| Compound | Space group | Method | Volume [A^3/atom] |
|---|---|---|---|
| Mn3Fe2Si3 | Pn-3m | r2SCAN meta-GGA | 10.6 |